AuCuBr<sub>2</sub> in P-4m2, tetragonal | PBE+D4 | volume 23.2 Å³/atom
ordered Mg<sub>0.25</sub>Cd<sub>0.25</sub>Zn<sub>0.5</sub>S in Cm, monoclinic | GGA-PBEsol | volume 21.4 Å³/atom
Ca<sub>6</sub>N<sub>2</sub>PSb in P4/mmm, tetragonal | GGA-PBEsol | volume 21.3 Å³/atom
ordered CdS<sub>0.5</sub>Se<sub>0.5</sub> in P3m1, trigonal, -3% (0001) biaxial strain | GGA-PBEsol | volume 25.4 Å³/atom
ordered Si<sub>0.5</sub>Sn<sub>0.5</sub> in R3m, rhombohedral | GGA-PBEsol | volume 26.8 Å³/atom
ordered Hf<sub>0.5</sub>Zr<sub>0.5</sub>O<sub>2</sub> in Pmmn, orthorhombic | rev-vdW-DF2 | volume 11.1 Å³/atom
KFe3Al8O17 in Cm | PBE+U | volume 11.5 Å³/atom
Si<sub>4</sub>N<sub>4</sub>SO in Cm, monoclinic | GGA-PBE | volume 12.8 Å³/atom
Al7P4As2Sb in Cm | SevenNet-l3i5 (machine-learned potential) | volume 22.7 Å³/atom
SrPbHf2O6 in I-42m | GGA-PBEsol | volume 13.5 Å³/atom
InGa<sub>4</sub>N<sub>4</sub>Sb in R3m, rhombohedral | MACE-MPA-0 (machine-learned potential) | volume 16.1 Å³/atom
Cd<sub>3</sub>SeTe<sub>2</sub> in I-4m2, tetragonal, -1.2% axial strain in the [100] direction | GGA-PBEsol | volume 32.0 Å³/atom
ordered Ga<sub>0.5</sub>Al<sub>0.5</sub>P<sub>0.5</sub>As<sub>0.5</sub> in Pmm2, orthorhombic | PET-OMAD-S (machine-learned potential) | volume 21.5 Å³/atom
Ag<sub>3</sub>AuCu<sub>2</sub>Sn<sub>2</sub> in Amm2, orthorhombic, -1.5% (001) biaxial strain | GGA-PBE | volume 18.0 Å³/atom
Co<sub>4</sub>AgCu<sub>3</sub> in I4/mmm, tetragonal, +1.6% axial strain in the [001] direction | SevenNet-l3i5 (machine-learned potential) | volume 12.3 Å³/atom
ScInAl2N4 in P3m1, at 4.5 GPa | r²SCAN | volume 12.3 Å³/atom